{"formula": "Ta", "sg": "Im-3m", "case": "interstitial P, most stable site, P next to 6 Ta, P taken from P2 gas", "xc": "PBEsol on rescaled r2SCAN geometries", "remark": "not checked against measurements", "solution energy without ZPE correction [eV]": -0.63, "impurity solution energy after r2SCAN zero-point correction [eV]": -0.57}
{"formula": "silicon-rich hydrogenated amorphous silicon nitride (SiN:H) with 13% H (modelled as Si52N56H16)", "case": "one HF molecule, at one cell's lowest site, centred 2.06 Å from the nearest atom of the undisturbed glass, closest contact H to N 1.54 Å", "xc": "r2SCAN on r2SCAN+rVV10 geometries", "remark": "not checked against measurements; the glass is a bond-switching model; for the intact gas, which may also react with the glass", "solution energy E_sol (gas-phase reference, negative = bound) [eV]": -0.19}
{"formula": "one Ag interstitial in carbon-doped oxide (SiCOH) with one in four bridges being CH2", "case": "charge 0, mean over cells' lowest sites", "xc": "r2SCAN+rVV10 on r2SCAN geometries", "remark": "not checked against measurements; the glass is a bond-switching model", "solution energy relative to bulk Ag [eV]": 2.59, "solution energy relative to a free Ag atom [eV]": -0.58}
{"formula": "B2Ta", "sg": "P6/mmm, #191", "case": "Sn substituting for Ta", "xc": "r²SCAN", "remark": "not checked against measurements; the ideal crystal is unstable in this method", "defect formation energy of dissolved Sn, chemical potentials fixed by bulk Sn and bulk Ta [eV]": 6.99}
{"formula": "AlNTi2", "sg": "P63/mmc, #194", "case": "Li in an interstitial position", "xc": "optB86b-vdW on r2SCAN geometries", "remark": "not checked against measurements", "solution energy of Li relative to bulk Li [eV]": 1.89}
{"formula": "SiTi", "sg": "Pnma, #62", "case": "Sb substituting for Si", "xc": "PBEsol on r2SCAN geometries", "remark": "not checked against measurements", "defect formation energy of dissolved Sb, chemical potentials fixed by bulk Sb and bulk Si [eV]": 1.92}
{"formula": "N5Ta4", "sg": "I4/m, #87", "case": "Sb substituting for Ta", "xc": "PBEsol on r2SCAN geometries", "remark": "not checked against measurements", "defect formation energy of dissolved Sb, chemical potentials fixed by bulk Sb and bulk Ta [eV]": 6.64}
{"formula": "Si2V", "sg": "P6222, #180", "case": "Br in an interstitial position, most stable site, Br takes a site of Si and pushes that atom out, Br next to 5 V and 9 Si, host Si displaced off the lattice sites, Br taken from HBr with release of H2", "xc": "RPBE on rescaled r2SCAN geometries", "remark": "not checked against measurements; the lowest interstitial has a host atom off its site, which may take a high barrier to reach; in the undisturbed crystal it would dissolve less, bind to vacancies much more strongly and perhaps move faster", "solution energy without ZPE correction [eV]": 8.38, "impurity solution energy after r2SCAN zero-point correction [eV]": 8.39}
{"formula": "single interstitial Rh atom in a-Si4O5N2", "case": "charge +3, Fermi level at mid-gap, mean over cells' lowest sites", "xc": "DD-PBE0 on r2SCAN geometries", "remark": "not checked against measurements; a learned potential made the glass", "solution energy relative to a free Rh atom [eV]": 3.73}
{"formula": "TaN", "sg": "P-6m2", "case": "P trapped at a vacancy of N, P next to 6 Ta and 8 N, including the vacancy's formation, P taken from PH3 with release of H2, removed N referred to the pure element", "xc": "r2SCAN+rVV10 on rescaled r2SCAN geometries", "remark": "not checked against measurements", "solution energy without ZPE correction [eV]": 3.30, "impurity solution energy after r2SCAN zero-point correction [eV]": 3.15}
{"formula": "NiSi2", "sg": "Fm-3m", "case": "Ga on Ni's site", "xc": "optB86b-vdW on r2SCAN geometries", "remark": "not checked against measurements", "defect formation energy of dissolved Ga, chemical potentials fixed by bulk Ga and bulk Ni [eV]": 3.24}
{"formula": "CTa2", "sg": "P-3m1, #164", "case": "Hf substituting for Ta", "xc": "PBEsol on r2SCAN geometries", "remark": "not checked against measurements", "defect formation energy of dissolved Hf, chemical potentials fixed by bulk Hf and bulk Ta [eV]": 0.05}